r²SCAN gives the Be_Ga–v_Ga center in wurtzite gallium mononitride in No. 186 (net spin 2 μB at charge +2 and 1 μB at charge +1) (remark: the same atoms are lower as another defect; such values missed their lab check) a ħω_eff, charge state q = +2, along the +2/+1 configuration coordinate of 33 meV, an E_rel (q = +1, from the q = +2 geometry) of 0.59 eV, a S (q = +1, from the q = +2 geometry) of 15, a ħω_eff, charge state q = +1, along the +2/+1 configuration coordinate of 33 meV and a luminescence band width at 0 K for capture of an electron by the defect with charge +2 of 0.38 eV. optB88-vdW//rev-vdW-DF2 gives the reaction Ni(acac)* → Ni* + acac* on Ni/Si-terminated NiSi(010) (axes b < a < c) (acac: acetylacetonate) (remark: the same calculation in rev-vdW-DF2 missed its lab check; the surface itself rearranges; no saddle was found on the path) a barrier along the proposed path, relative to the adsorbed reactant of 0.67 eV. HSE06 gives the O_N–v_N center in c-boron nitride (charge +1, spin 1/2, about Cs symmetry, nucleus: O with 3 B at 1.54 to 1.55 Å, part of the defect, 2.27 Å from the atom with the most spin) (remark: this charge is never the stable one) an atomic p spin population ρ_p (PAW sphere) of 0.021 electrons. HSE06 predicts that Ca on Ga's site next to interstitial Li in β-Ga2O3 in C2/m (charge +1, spin 1/2, on the Ga site with 6 O at a mean 2.00 Å, about C1 symmetry, nucleus: O with 3 Ga at 1.84 to 1.97 Å, 2.78 Å from the atom with the most spin) has an atomic p spin population ρ_p (PAW sphere) of 0.059 electrons.